Compound, System, Functional, Shortest bond from adsorbate N to surface Ge [Å], "Shortest hydrogen bond (N-H···O, from the adsorbate's H to the acceptor) [Å]", Largest change in C-N bond length on adsorption [Å], Largest change in N-H bond length on adsorption [Å], Largest change in C-H bond length on adsorption [Å]
HNMe2 adsorbed on bare rutile GeO2(110), "coverage 0.93 per nm², intact", r2SCAN+rVV10, 2.06, 1.91, 0.031, 0.024, -0.012